| compound | symmetry | case | theory | volume [Å³/atom] |
|---|---|---|---|---|
| Al3Fe2 | C2/m, no. 12 | - | r2SCAN meta-GGA | 13.1 |
| In2Mg10O13 | P-1, no. 2 | spin polarization neglected | r2SCAN meta-GGA | 10.2 |